{"formula": "Al(CH3CH(CH2)CH3)(hfac) adsorbed on Al/Cu-terminated η2-CuAl(001) (axes b < c < a)", "case": "hfac: hexafluoroacetylacetonate", "xc": "r2SCAN+rVV10//rev-vdW-DF2", "remark": "the same calculation in rev-vdW-DF2 missed its lab check", "energy of formation from Al(s), CH₄(g), H₂O(g), HF(g) and H₂(g) [eV]": 8.33}
{"formula": "C on Si's site near the interface of SiO2 on the polar faces of 4H-SiC (model 3)", "case": "4.7 Å into the amorphous SiO2 from interface 1, the Si face, (0001), of 4H-SiC against SiO2, at a site bonded to 4 O, Fermi level at the VBM of 4H-SiC, against graphite and Si", "xc": "HISS", "remark": "one site in one model; not checked against measurements", "formation energy (q = 0) [eV]": 8.16}
{"formula": "Ge vacancy near the relaxed Si₀.₂₅Ge₀.₇₅(001)/SiO₂ interface", "case": "EF at the VBM of Si₀.₂₅Ge₀.₇₅, vs. Ge, 2.1 Å into the Si₀.₂₅Ge₀.₇₅ from interface 2, site bonded to 2 Ge + 2 Si", "xc": "HSE", "remark": "one site in one model; not converged with the cell's size; not checked against measurements", "formation energy (q = +1) [eV]": 3.04, "formation energy (q = 0) [eV]": 2.77}
{"formula": "NiCl/NiAl(110) adsorption system (Al/Ni-terminated, 3.2 CH₃CH(CH₂)CH₃/nm² preadsorbed)", "case": "surface cell area 0.94 nm²", "xc": "RPBE//rev-vdW-DF2", "remark": "the same calculation in rev-vdW-DF2 missed its lab check on clean surfaces", "E_form (ref. Ni(s), HCl(g), H₂(g)) [eV]": -0.13, "coverage-induced change in adsorption energy from the clean surface (positive if weaker) [eV]": 0.09}
{"formula": "SiH3SiH2SiH2 adsorbed on Si-terminated TaSi2(10-12) precovered with 6.5 I per nm²", "case": "1.53 nm² cell", "xc": "rev-vdW-DF2", "remark": "this method missed its lab check on clean surfaces; an adsorbed state may be short-lived; the search may have missed a lower arrangement of the layer", "E_f (vs. SiH₄(g), H₂(g)) [eV]": 0.62, "coverage-induced change in adsorption energy from the clean surface (positive if weaker) [eV]": 2.26}
{"formula": "a-In₂O₃ with interstitial O", "case": "at a site where it rests at charge 0 as a peroxide ion, with O bonded to In at 2.20 Å, In at 2.49 Å, In at 2.58 Å, In at 2.65 Å, and O bonded to In at 2.21 Å, In at 2.27 Å, In at 2.31 Å, Fermi level at the conduction band minimum, against ½O2", "xc": "HSE", "remark": "a learned potential made the glass; not checked against measurements, and a related check on crystals missed; one site in one model", "defect formation energy, q = -2 [eV]": -0.16}
{"formula": "O vacancy near the interface of orthorhombic Hf₀.₅Zr₀.₅O₂(100) on amorphous Al₂O₃", "case": "0.1 Å into the amorphous Al2O3 from interface 2, at a site bonded to 2 Al + 1 Hf + 1 Zr, Fermi level at the VBM of orthorhombic Hf0.5Zr0.5O2, against O2 molecules", "xc": "HSE", "remark": "one site in one model; not checked against measurements", "formation energy (q = +1) [eV]": 1.74, "formation energy (q = 0) [eV]": 5.80, "formation energy (q = -1) [eV]": 10.79}
{"formula": "Co(CO)/CoAl(110) adsorption system (Al/Co-terminated, 5.5 AlCl/nm² preadsorbed)", "case": "surface cell area 0.91 nm²", "xc": "optB88-vdW//rev-vdW-DF2", "remark": "the same calculation in rev-vdW-DF2 missed its lab check on clean surfaces", "ΔE_form (ref. Co(s), CH₄(g), H₂O(g), H₂(g)) [eV]": 1.03, "coverage-induced change in adsorption energy from the clean surface (positive if weaker) [eV]": -0.81}
{"formula": "CHC(O)CO adsorbate on Ir(100)", "xc": "RPBE//rev-vdW-DF2", "remark": "the same calculation in rev-vdW-DF2 missed its lab check", "E_form (ref. CH₄(g), H₂O(g), H₂(g)) [eV]": 5.28}
{"formula": "SiH₃/NiSi(111) adsorption system (Ni/Si-terminated, 2.6 PF₃/nm² preadsorbed)", "case": "surface cell area 1.16 nm²", "xc": "RPBE//rev-vdW-DF2", "remark": "the same calculation in rev-vdW-DF2 missed its lab check on clean surfaces", "E_f (vs. SiH₄(g), H₂(g)) [eV]": -0.32, "coverage-induced change in adsorption energy from the clean surface (positive if weaker) [eV]": 0.21}
{"formula": "interstitial F in amorphous Ga-Zn-O with an Ga/Zn atomic ratio of 1/2", "case": "mean over 7 sites with 3 Zn around the defect's anion, Fermi level at the conduction band minimum, against ½F2", "xc": "HSE", "remark": "a learned potential made the glass; not checked against measurements", "defect formation energy, q = -1 [eV]": -3.73}
{"formula": "Mo_Al near the a-Al₂O₃/monolayer MoS₂ interface", "case": "2.0 Å into the amorphous Al2O3 from interface 1, at a site bonded to 4 O, Fermi level at the VBM of monolayer MoS2, against bcc Mo and fcc Al", "xc": "HISS", "remark": "one site in one model; includes a wider rearrangement of the stack; the defect moves or rebonds away from this site; not converged with the cell's size; an unsure charge correction; a hybrid's energy for a metal is a doubtful reference; not checked against measurements", "formation energy (q = +3) [eV]": 0.10}